With LDA, we obtain for NaTl2InF6 [Fm-3m] a reflectance at a wavelength of 58.4 nm from time-dependent density functional theory of 1.5 %, a reflectance at a wavelength of 30.4 nm from time-dependent density functional theory of 0.85 %, an inverse absorption coefficient α⁻¹ at 58.4 nm from time-dependent density functional theory of 18.6 nm and an inverse absorption coefficient α⁻¹ at 30.4 nm from time-dependent density functional theory of 13.8 nm.